Calculated properties

At the HSE06 on r2SCAN geometries level, an O vacancy holding one H (charge 0; as H on metal; the missing O was bonded to 2 In and 2 Zn; nearest metals In at 1.8 Å, In at 2.2 Å, Zn at 2.3 Å, Zn at 2.5 Å and Ga at 4.0 Å) in low-density amorphous InGaZnO$_4$ (5.24 g/cm³) (remark: not checked against measurements; a learned potential made the glass; this form is never the stable one in HSE06) shows a standard deviation σ of the entire In, Ga and H hyperfine pattern in ESR of 454.8 mT, a standard deviation of the full EPR spectrum due to In, Ga and H hyperfine splittings excluding the largest-contributing nucleus of 101.3 mT and a spin PR (fraction of the ~170-atom supercell) of 0.041.